DFT results

Task: estimate the r2SCAN+D3(BJ) result for cubic arsenic trioxide.
Answer: softest optical mode frequency at q = 0 (negative if unstable) 83.03 cm^-1

Task: estimate the GGA-PBE result for BiCdBaF (P4/nmm) (uniaxial [001] strain of -1%).
Answer: softest optical mode frequency at q = 0 (negative if unstable) 16.34 cm^-1